Calculated properties

a-Si3N4 surface bearing 4.3 NH2 groups and 4.3 NH groups per nm², GeCl4 adsorbed, 1.16 nm² supercell
functional: ωB97M-V//r2SCAN+rVV10
remark: not checked against measurements; includes a surface proton's move; one patch of a glass that a learned potential made; the slab has a lower form
molecular E_ads, negative for exothermic adsorption: -1.13 eV

methylated amorphous SiO2 (a model of SiOCH), with 2.8 Si-CH3 and 1.4 OH per nm², thiophene adsorbed, 1.45 nm² cell
functional: rev-vdW-DF2//r2SCAN+rVV10
remark: not checked against measurements; one patch of a glass that a learned potential made; the slab may have a lower form
molecular E_ads, negative for exothermic adsorption: -0.51 eV

bare W(110), HfCl4 adsorbed on a full inhibitor layer of tris(dimethylamino)(methyl)silane (bound by SiMe(NMe2)3 → SiC5H15N2* + C2H6N*; 1.3 per nm²), less one molecule per cell,, 1.48 nm² cell
functional: r2SCAN+rVV10
remark: not checked against measurements
molecular E_ads, negative for exothermic adsorption: -3.25 eV

a-Al2O3 with an OH site density of 7.2 sites/nm², imidazole adsorbed, 1.11 nm² supercell
functional: ωB97M-V//r2SCAN+rVV10
remark: not checked against measurements; one patch of a glass that a learned potential made; the slab has a lower form
molecular E_ads, negative for exothermic adsorption: -1.59 eV

bare Ru(0001), tetrakis(dimethylamido)hafnium adsorbed on a full inhibitor layer of hexanethiol (bound by HexSH → C6H13S* + ½ H2; 5.7 per nm²), less one molecule per cell,, 1.57 nm² cell
functional: rev-vdW-DF2//r2SCAN+rVV10
remark: not checked against measurements
molecular E_ads, negative for exothermic adsorption: -0.65 eV